Calculated properties

Compound	Symmetry	expt.	Method	Result
Y3Te2	Pnma	-	DFT (r2SCAN)	density 6.04 g/cc; energy above the convex hull of competing phases -4 meV/atom; cohesive energy 4.63 eV/atom; total density of states (TDOS) at E_F 0.38 per eV per atom
Bi₃O₃Se	R3̄, #148	-	DFT (r2SCAN)	density 8.50 g/cc; energy above the convex hull of competing phases 137 meV/atom; cohesive energy 3.47 eV/atom; total density of states (TDOS) at E_F 0.25 per eV per atom
Ga₂Zn₃CdAg₂S₈	P1, #1	-	r2SCAN+rVV10	density 4.56 g/cc; energy above the convex hull of competing phases 8 meV/atom; cohesive energy 3.48 eV/atom
RuCoSc	Imma, #74	-	DFT (r2SCAN)	density 7.54 g/cc; energy above the convex hull of competing phases 31 meV/atom; cohesive energy 5.36 eV/atom; total density of states (TDOS) at E_F 0.49 per eV per atom
Bi₃Y₄	I4̄3d, #220	-	r2SCAN+rVV10	density 7.95 g/cc; energy above the convex hull of competing phases 37 meV/atom; cohesive energy 4.53 eV/atom; total density of states (TDOS) at E_F 0.30 per eV per atom
AlYC	Cmcm, #63	-	DFT (r2SCAN)	density 4.32 g/cc; energy above the convex hull of competing phases 5 meV/atom; cohesive energy 5.62 eV/atom; total density of states (TDOS) at E_F 0.12 per eV per atom
TbHTe	P-6m2	-	DFT (r2SCAN)	density 8.09 g/cc; energy above the convex hull of competing phases -103 meV/atom
Pd3Sn2Sb	Cmcm	-	r2SCAN+rVV10	density 9.40 g/cc; energy above the convex hull of competing phases 5 meV/atom; cohesive energy 4.34 eV/atom; total density of states (TDOS) at E_F 0.48 per eV per atom
Ru₂Dy₅Te₂	Cmcm, #63	-	DFT (r2SCAN)	density 9.11 g/cc; energy above the convex hull of competing phases 43 meV/atom; total density of states (TDOS) at E_F 0.74 per eV per atom
ZrNiAl-type AlPdTb	-	-	DFT (r2SCAN)	density 8.16 g/cc; energy above the convex hull of competing phases 11 meV/atom; total density of states (TDOS) at E_F 0.63 per eV per atom
Sc4NiPt2	R-3m	-	DFT (r2SCAN)	density 7.87 g/cc; energy above the convex hull of competing phases 9 meV/atom; cohesive energy 5.53 eV/atom; total density of states (TDOS) at E_F 0.55 per eV per atom
ZnZr₆O	P1̄, #2	-	DFT (r2SCAN)	density 6.67 g/cc; energy above the convex hull of competing phases 80 meV/atom; total density of states (TDOS) at E_F 0.61 per eV per atom
CdNa₈	I4/mmm, #139	-	r2SCAN+rVV10	density 1.64 g/cc; energy above the convex hull of competing phases 23 meV/atom; cohesive energy 1.15 eV/atom; total density of states (TDOS) at E_F 0.45 per eV per atom
Hg₄TeSe₃	Pmn2₁, #31	-	r2SCAN+rVV10	density 7.97 g/cc; energy above the convex hull of competing phases 27 meV/atom; cohesive energy 1.90 eV/atom; total density of states (TDOS) at E_F 0.01 per eV per atom
Sn₂Nb	P6₂22, #180	Sn2Nb (Fddd): density = 8.08 g/cm³	DFT (r2SCAN)	density 8.81 g/cc; energy above the convex hull of competing phases 35 meV/atom; cohesive energy 4.36 eV/atom; total density of states (TDOS) at E_F 0.67 per eV per atom
Al₄BaO₇	Pnma, #62	-	DFT (r2SCAN)	density 3.66 g/cc; energy above the convex hull of competing phases 40 meV/atom; cohesive energy 6.31 eV/atom